Calculated properties

1. Mg5Se4Te [R3m]: BEEF-vdW volume 28.6 Å³ per atom
2. In2S2Te [I41md]: r2SCAN+D3(BJ) formation energy -0.68 eV per atom